Simulation summary

At the DFT-r2SCAN level, the (101) B11 TiCu surface (outermost layer Cu, subsurface Cu) shows a work function φ of 4.24 eV.

According to r²SCAN+U, the (010) surface of Rb2Mn(SO4)2·6H2O (P21/c) (ending in O over H, from the bulk band edges) has an EA of 1.36 eV.

At the DFT-r2SCAN level, the (0001) ZrCu2P2 surface (#164) (outermost layer Cu, subsurface P) shows a work function φ of 4.52 eV.

According to r²SCAN+rVV10 with HSE06 band edges, a sulfur antisite on the gallium site in Ga2TeS2 (#9) (site at 0 0.07 0, multiplicity 4, Wyckoff letter a) has a ZPL position for electron capture by a center of charge 0 of 1.47 eV, a reorganization energy for electron capture by the q = 0 defect of 0.48 eV, a mean phonon energy ħω for electron capture at q = 0 of 21 meV, a lower bound on the HR factor for electron capture at charge 0 of 23.3, a classical NMP barrier (e⁻ capture, initial charge state 0) of 0.51 eV and a free-to-bound emission peak (radiative electron capture, initial q = 0) of 0.99 eV.